Calculated properties

At the binary-encounter-Bethe (BEB) theory on G0W0 levels//ωB97X-D3(BJ) level, gaseous c-Si6H12 (name: cyclohexasilane) (remark: not checked against measurements) shows a total ionization cross section at an incident electron energy of 10 eV of 0.0964 Å², a total ionization cross section at an incident electron energy of 12 eV of 1.73 Å², a total ionization cross section at an incident electron energy of 15 eV of 6.24 Å², a total ionization cross section at an incident electron energy of 20 eV of 13.5 Å², a total ionization cross section at an incident electron energy of 30 eV of 22.2 Å² and a total ionization cross section at an incident electron energy of 50 eV of 26.8 Å².
At the LAK on r2SCAN geometries level, a Ga atom (bonded to 4 O at 1.83 to 1.89 Å) (the higher in coupling of 2 such) in a-InGaZnO (In:Ga:Zn = 3:2:1) (melt-quench model no. 8, without defects) (remark: such values missed their lab check; a learned potential made the glass) shows a ⁷¹Ga NMR quadrupolar coupling parameter C_Q of 15.5 MHz.
According to HSE06, interstitial Mn in FeSi-type RuSi (P213) (remark: a lower state may be missing; a charge may not be stable; this method missed its lab check) has a highest stable charge state of 2 e and a lowest value of q among the stable charge states of -1 e.
At the r2SCAN+rVV10//rev-vdW-DF2 level, Rh(EtCp)(chd) adsorbed on Rh(111) precovered with 7.6 O per nm² (1.57 nm² cell, chd: 1,3-cyclohexadiene) (remark: the same calculation in rev-vdW-DF2 missed its lab check on clean surfaces; the energy of spin polarization is rev-vdW-DF2's; the layer rearranges into a lower form than its reference; includes a transfer of charge that depends on the cell, and is probably overstated; the layer has a lower arrangement that the search missed; the search may have missed a lower arrangement of the layer; the slab's lower magnetic state isn't used; it binds differently on the clean surface) shows a coverage-induced change in adsorption energy from the clean surface (positive if weaker) of 0.50 eV.
According to PBEsol on HSE06 geometries, the Vac$_{\mathrm{P}}$–H$_{\mathrm{i}}$ center in zinc-blende InP (charge +1, spin 1/2, about Cs symmetry, nucleus: P with 4 In at 2.54 to 2.56 Å, 2.56 Å from the atom with the most spin, mean of 2 alike) (remark: this charge is never the stable one) has a net unpaired spin inside the atomic Voronoi polyhedron of 0.072 electrons.
At the r2SCAN+rVV10 with HSE06 band edges level, the point defect Cu$_{\mathrm{i}}$ in ordered GeSe$_{0.25}$S$_{0.75}$ (P$\bar{1}$) (ordered alloy, at the chemical-potential limit that minimizes the defect formation energy, μ_Cu = -0.37 eV referenced to the element) (remark: a lower state may be missing; not checked against measurements) shows an E$_f$(q = +3, E$_F$ = E$_{VBM}$) of 1.11 eV, an E$_f$(q = +1, E$_F$ = E$_{VBM}$) of 0.35 eV, an E$_f$(q = 0, E$_F$ = E$_{VBM}$) of 1.59 eV, an E$_f$(q = -1, E$_F$ = E$_{VBM}$) of 2.56 eV and an E$_{form}$ (E$_F$ at midgap) of 1.16 eV.
According to ωB97M-V/SMD//B3LYP-D4 with 12 explicit outer waters and a learned potential's vibrations, the aqueous conversion of [Cd(C5H7O2)(OH)(H2O)3] (octahedral, singlet, ligand bound by 2 carbonyl O) to [Cd(C5H7O2)(OH)(H2O)2] (trigonal bipyramidal, singlet, ligand bound by 2 carbonyl O) (balanced by liquid water; ligand, in any protonation state: acetylacetonate) (remark: not checked against measurements; unsure by about 10 kJ/mol) has a standard Gibbs energy difference (products − reactants) at 25 °C of 4.0 kJ mol⁻¹.
According to LAK ΔSCF on r2SCAN geometries, amorphous InZnO_x (In/Zn = 1/1) (non-defective) (remark: such values missed their lab check; a learned potential made the glass) has a ΔΔE_B(O 1s − Zn 2p), atom-averaged, relative to crystalline ZnO, highest of 7 quenched samples of -0.44 eV and a 1σ scatter of the shift in mean BE(O 1s) − mean BE(Zn 2p) over 7 quenched structures of 0.06 eV.
At the r²SCAN level, an O atom (bonded to 1 In and 2 Ga; 3.99 Å from the defect) at an O vacancy holding one H (charge -1; as H on metal; the missing O was bonded to 1 In and 3 Zn; nearest metals In at 1.6 Å, Zn at 2.0 Å, Zn at 2.0 Å, Zn at 2.2 Å and Zn at 3.1 Å) in a-InGaZnO (In:Ga:Zn = 2:1:3) (remark: not checked against measurements; a learned potential made the glass; it may ionize in a larger cell; metals trap two of the electrons, and in HSE06 such forms are almost never as stable as charge +1; without the cell's charged background, about 0.2 eV higher per unit of positive charge; with the core hole its sign may differ) shows an O 1s binding energy shift without final-state effects, relative to the O average in the defect-free film of 0.04 eV and an initial-state ΔBE(O 1s) vs. the same atom without the defect of -0.02 eV.
At the rev-vdW-DF2 level, TaBr$_5$ on Si-terminated TaSi$_2$(10$\bar{1}$2) with 6.5 Br atoms per nm² preadsorbed (supercell area of 1.53 nm²) (remark: this method missed its lab check on clean surfaces; an adsorbed state may be short-lived; the clean surface was searched harder than the layer; it binds differently on the clean surface) shows a coverage-induced change in adsorption energy from the clean surface (positive if weaker) of 1.69 eV.
According to r2SCAN molecular dynamics, one impact of a neutral 15 eV Ar atom on Si(100)-(2×1):F with one F per dimer Si atom (θ$_i$ = 0°, aim point 0.1 Å off the centre of the largest gap between the top atoms, impact parameters 1.89 Å to Si (1.2 Å below the top) and 0.15 Å to Si (2.5 Å below the top), T = 0 K, depth zero at the host's topmost atom and positive inward) (remark: one trajectory, not a mean) has a change in potential energy ΔU at t = 49.1 fs of 7.34 eV, a change in potential energy ΔU at t = 53.9 fs of 9.01 eV, a change in potential energy ΔU at t = 155.6 fs of 11.70 eV, a change in potential energy ΔU at t = 281.6 fs of 10.29 eV, a change in potential energy ΔU at t = 386.6 fs of 10.08 eV and a change in potential energy ΔU at t = 476.6 fs of 7.58 eV.
According to rev-vdW-DF2, a bilayer of MoSSe (S-Mo-Se from the bottom) on MoSSe (Se-Mo-S from the bottom) sliding from AbA BcB to AbA CaC stacking (ε$_{biaxial}$ = -2%, registry given bottom first, anions in caps) (remark: not checked against measurements; sensitive to the choice of valence shells) has a shear domain wall energy (Frenkel-Kontorova model) of 1.012 eV/nm, a tensile DW energy (FK model) of 1.614 eV/nm and a width of a tensile domain wall in the Frenkel–Kontorova model of 6.34 nm.
According to PBEsol on HSE06 geometries, the point defect Mo$_{\mathrm{Ti}}$ in rutile TiO$_2$ (P4$_2$/mnm) (charge 0, spin 1, about C2h symmetry, nucleus: Ti with 6 O at 1.93 to 1.98 Å, 3.58 Å from the atom with the most spin, mean of 2 alike) has a net unpaired spin inside the atomic Voronoi polyhedron of 0.045 electrons.
At the HSE06 level, the Be$_{\mathrm{Ga}}$–Ca$_{\mathrm{Ga}}$ center in beta-Ga$_2$O$_3$ (C2/m) (charge -1, spin 1/2, on the Ga site with 4 O at a mean 1.84 Å and the Ga site with 6 O at a mean 2.00 Å, about C1 symmetry, nucleus: O with 3 Ga at 1.84 to 1.95 Å, 2.76 Å from the atom with the most spin) shows a ¹⁷O A-tensor eigenvalue of smallest magnitude of 0.41 MHz, a ¹⁷O principal hyperfine coupling constant (middle by magnitude) of 0.53 MHz, a principal component of A(¹⁷O) with the largest absolute value of -10.2 MHz and a core contribution to the ¹⁷O Fermi contact term of 2.60 MHz.
According to rev-vdW-DF2, F incorporated interstitially just under the mixed Co–Si termination of CoSi(100) (1.3 F nm⁻², minimum-energy subsurface site no deeper than 2.15 Å) has a greatest distance moved by a host atom of 0.95 angstrom and a lattice distortion energy of the host of 2.09 eV.
According to r2SCAN+rVV10, the short-circuited Mo(110)/Pca2_1-HfO$_2$(001)/Mo(110) heterostructure (8 cation planes thick, bcc Mo strained to fit the film, abrupt single-domain model, polarization counted from cubic fluorite, with 1/2 O added and 1/2 H added for each outermost cation at its top interface, polarized away from the top interface, at the interface that the polarization points away from) (remark: not checked against measurements) has an interfacial Hf–Mo contact density (Hf in the film, Mo in the electrode) of 19.1 per nm², a d$_{min}$(Hf_film–Mo_electrode) of 3.05 angstrom and an average length of interfacial contacts between Hf atoms of the film and Mo atoms of the electrode of 3.52 angstrom.
According to RPBE//r2SCAN+rVV10, a rearranged, initially bare monoclinic ZrO$_2$(001) surface at an adsorbed HBr coverage of 8.4 nm⁻² (1.07 nm² supercell) (remark: a rebuilt layer, which a real surface needn't reach) has a change in vacuum level on surface modification, aligned to the potential in the slab interior of 0.54 eV.
At the HSE06 ΔSCF on r2SCAN+rVV10 geometries level, a surface Ge atom (bonded to 3 Si, and to Zn of the adsorbate; 0.4 Å below the adsorbate-free surface's top heavy atom) beside reacted ZnEt2 (split into C2H5Zn (on Ge) and C2H5 (on Si)) on clean p(2×2)-reconstructed Si$_{0.5}$Ge$_{0.5}$(100) surface with asymmetric dimers (adsorption density 0.82 nm⁻²) (remark: its lab check passed, but had no case like this; one random arrangement of the alloy; a 3p hole stands in for the 3d one; other products may be lower) shows a Ge 3d5/2 BE (vs. E$_{vac}$ of the adsorbate-free surface, one-point calibration to experiment) of 33.86 eV and a Ge 3d5/2 binding energy shift relative to the substrate peak of -0.08 eV.
At the HSE06 level, the F-decorated V_As near the interface between Al$_2$O$_3$ and cation-terminated In$_{0.5}$Ga$_{0.5}$As(001) (depth 7.9 Å in In$_{0.5}$Ga$_{0.5}$As from interface 1, upper cation-terminated In$_{0.5}$Ga$_{0.5}$As(001)/Al$_2$O$_3$ interface) (remark: one site in one model; one charge is only metastable; this method missed its lab check) shows a defect transition level (+2/+1) above E$_V$ of In$_{0.5}$Ga$_{0.5}$As of 0.59 eV and a defect transition level (+1/0) above E$_V$ of In$_{0.5}$Ga$_{0.5}$As of -0.03 eV.
According to HISS, an N vacancy near the interface of pseudomorphic Al0.5Ga0.5N on GaN(0001) (3.5 Å into the Al0.5Ga0.5N from interface 1, the Ga face, (0001), of GaN against Al0.5Ga0.5N, at a site bonded to 2 Al + 2 Ga) (remark: one site in one model; the same calculation in HSE06 missed its lab check) has a defect transition level (+3/+1) above E$_V$ of GaN of 1.08 eV and a defect transition level (+1/0) above E$_V$ of GaN of 3.83 eV.
At the r²SCAN level, interstitial F in amorphous InGaZnO4 of low density (4.75 g/cm³) (at a site where it rests at charge -1 as a fluoride ion, with F bonded to Zn at 1.96 Å, Zn at 2.29 Å, Fermi level at the conduction band minimum, against ½F2) (remark: a learned potential made the glass; not checked against measurements; one site in one model) shows a formation energy of the defect in the -1 charge state of -3.47 eV.
At the RPBE//r2SCAN+rVV10 level, the reaction YI2* + F* + HI(g) → YI3* + HF(g) at a top Y atom (originally bonded to 3 O and 3 F) on F-covered bixbyite Y$_2$O$_3$(111) with 3.1 F atoms per nm² (1.94 nm² supercell) (remark: not checked against measurements; a state may be metastable) shows a reaction energy of ligand uptake of 0.66 eV.
According to transition-state theory on rev-vdW-DF2 on r2SCAN+rVV10 geometries, an isolated F atom on unsupported monolayer WSe$_2$ (1H phase) with one upper-surface Se vacancy (remark: not checked against measurements; bonds of the sheet break open; the atom probably desorbs more easily than it passes; rough, by a factor of ten or more; no tunnelling) has a log10(k / s⁻¹) for passage through the sheet from the landing site on approach from above, 25 °C of -67.4 and a log10(k / s⁻¹) for passage through the sheet from the landing site on approach from above, 400 °C of -22.8.
According to r²SCAN, an O atom (bonded to 4 In; 2.65 Å from the defect) at an O vacancy holding one H (charge -1; as H on metal; the missing O was bonded to 2 In and 2 Zn; nearest metals Zn at 1.7 Å, In at 1.9 Å, Zn at 2.2 Å, In at 2.4 Å and Zn at 3.3 Å) in a-InGaZnO (In:Ga:Zn = 3:1:1) (remark: not checked against measurements; a learned potential made the glass; it may ionize in a larger cell; metals trap two of the electrons, and in HSE06 such forms are almost never as stable as charge +1; without the cell's charged background, about 0.2 eV higher per unit of positive charge; with the core hole its sign may differ) has an O 1s binding energy shift without final-state effects, relative to the O average in the defect-free film of -0.07 eV and an initial-state ΔBE(O 1s) vs. the same atom without the defect of -0.18 eV.